Computed values

[optB86b-vdW] ZrTe4 [P21/m]: formation energy per atom = -0.56 eV/atom
[r2SCAN+rVV10] Li₂Tl₂GeTe₄ [Fmm2, no. 42]: magnetic moment per atom = 0.00 Bohr magnetons per atom
[r2SCAN with the gap of HSE06, with independent particles] NaSnF₅ [C2/c, no. 15]: thin-film extinction coefficient (k) at λ = 193 nm = 0.00, optical constant n of the film at a wavelength of 193 nm = 1.47
[DFT-r2SCAN] Mn2FeAl3 [P4/mmm]: intermediate principal plasma energy normalized to the largest = 1, integrated solar absorptance A_sol of an optically flat surface = 43 %, luminous transmittance in daylight (10 nm film) = 25 %, negative of the ratio of the real to the imaginary part of the permittivity at 633 nm = 0.08, reflectance (633 nm) = 56 %, ΔR between polarizations at 633 nm = 1 points
[strained cells' levels (r2SCAN, without spin-orbit coupling)] Cu2BeSiTe4 [I-4], temperature: 600, bands: hse06, carriers: holes, doping: 19: valence-band deformation potential = 1.8 eV
[r2SCAN, from the optical spectrum] Ta5W11 [Pm]: conduction-electron plasma energy = 6.53 eV
[AMSET without the carriers' screening of phonons (r2SCAN's bands fitted to HSE06's, with spin-orbit coupling)] Cd2SbBr [I-42d]: AMSET thermopower at n = 10¹⁹ cm⁻³ and T = 900 K = -188 μV/K, Fröhlich scattering rate for electrons in the pristine material at 900 K = 184.3 per ps, Fröhlich scattering fraction for electrons in the impurity-free crystal at 900 K = 96 %, electrical conductivity at an electron concentration of 10¹⁹ cm⁻³ and 900 K (AMSET) = 87 S/cm
[DFT-r2SCAN] Zr₃GaC [Cmcm, no. 63], (011) surface: work function Φ = 3.57 eV
[DFT-r2SCAN] BaY₂ZnO₅ [Pnma, no. 62], (112) surface: γ_surf = 1.17 J m⁻²
[r2SCAN+rVV10] PbSe2 [I4/mcm]: volume = 26.8 Å³/atom
[r2SCAN's bands with HSE06's correction to the gap (without spin-orbit coupling)] SrZnOSe [P6₃mc, no. 186], temperature: 600, carriers: holes, doping: 19: calculated electronic band gap of the bands employed = 3.26 eV
[r2SCAN+rVV10] W2O3I4 [C2/m], (100) surface: work function Φ = 5.06 eV
[DFT-r2SCAN] Cu₈As [I4/mmm, no. 139]: electrical resistivity due to phonon scattering at 300 K in the direction of highest conductivity (r²SCAN plus any spin-orbit coupling correction) = 8.68 micro-ohm cm
[strained cells' stresses (r2SCAN+rVV10)] LiCd₂InTe₄ [I4̄2m, no. 121]: longitudinal elastic constant supplied to AMSET = 51 GPa
[DFT-PBEsol] silver metasilicate [P2₁2₁2₁, no. 19]: mass per unit volume = 6.13 g/cc, E_compound − E_competing phases = 54 meV per atom; vs experimental value: density 6.07 g/cm³ (orthorhombic)
[r2SCAN+U] ScMoO₂ [C2/c, no. 15]: MFP above which phonons contribute half of κL at 300 K from the Boltzmann transport equation with r²SCAN+U = 87.7 nm, 4-phonon to total scattering rate ratio τ_4ph⁻¹/τ_tot⁻¹ for heat-carrying modes (phonon BTE, r2SCAN+U, 300 K) = 8.0 %, increase in κL for isotopically pure versus natural material at 300 K in r2SCAN+U = 6.3 %
[PBEsol, with the gap widened to HSE06's] AgMg₂AlTe₄ [I4̄2m, no. 121]: high-frequency dielectric constant with the band gap corrected to the HSE06 value = 6.1, static dielectric constant ε0 with a scissor correction to the HSE06 gap = 8.2
[DFT-r2SCAN] La4Ga2Sn5 [P2/m]: formation energy per atom = -0.81 eV/atom
[DFT-HSE06] Bi₁₄WO₂₄ [P1, no. 1]: calculated energy band gap = 3.99 eV
[r2SCAN+DMFT at 600 K with no U on the anions, paramagnetic, at long wavelengths] MnVO₄ [Imma, no. 74]: zero-frequency electronic refractive index n(0) within DMFT = 2.72
[G0W0 from r2SCAN] L12 LaPd₃, start: r²SCAN: Fermi-level renormalisation factor Z from single-shot GW on r²SCAN = 0.72, Fermi-level band narrowing in r2SCAN-based single-shot GW = 10 %, occupied bandwidth from G₀W₀ on top of r²SCAN = 5.45 eV
[DFT-r2SCAN] LaNi5H7 [P63mc]: formation energy per atom = -0.24 eV/atom
[DFT-r2SCAN] MnGa₂ [P4/mmm, no. 123], (100) surface: γ_surf = 1.17 J m⁻²
[DFT-r2SCAN] DyTiFe₅Co₆ [Imm2, no. 44], (031) surface: γ_surf = 2.32 J m⁻²
[r2SCAN, harmonic] orthorhombic yttrium cobaltite: lowest Γ-point optical phonon frequency (r2SCAN, negative if imaginary) = 122 cm^-1, maximum Γ-point phonon frequency ω_max (r²SCAN, no non-analytic term correction) = 652 cm^-1, r2SCAN frequency of the softest cell-doubling mode (imaginary shown as negative) = 84 cm^-1, max. imag. phonon freq. (r2SCAN, listed as negative, 0 if none) = 0 cm^-1, max. phonon freq. (r2SCAN) = 658 cm^-1, average phonon frequency (r2SCAN) = 378 cm^-1
[DFT-r2SCAN] Zr₃N₂ [R3̄c, no. 167], (011̄2) surface: work function Φ = 2.94 eV
[r2SCAN+rVV10] RbLi₂BO₃ [Pnma, no. 62], (011) surface: γ_surf = 0.59 J m⁻²
[Meep, on r2SCAN] Ca₃AgZn [Pmc2₁, no. 26]: WGP extinction ratio at 365 nm = 6.8 dB, transmission of the wire grid at 365 nm = 48 %
[r2SCAN+rVV10] LiSn4Se5 [I4/m], (001) surface: work function Φ = 4.58 eV
[DFT-r2SCAN] TiCuGa₂ [P4/mmm, no. 123], (211) surface: γ_surf = 1.77 J m⁻²
[r2SCAN, with independent particles] NiAs-type scandium monotelluride [P6₃/mmc, no. 194], gap: HSE06: thickness needed to block 193 nm light to OD 3 = 47 nm, optical constant n of the film at a wavelength of 193 nm = 1.99, thin-film extinction coefficient (k) at λ = 193 nm = 2.26
[DFT-r2SCAN] MgAl₂Si₂ [P3̄m1, no. 164]: mass per unit volume = 2.35 g/cc, E_compound − E_competing phases = 39 meV per atom, E_coh per atom = 3.67 eV/atom, density of states at the Fermi level = 0.13 per eV per atom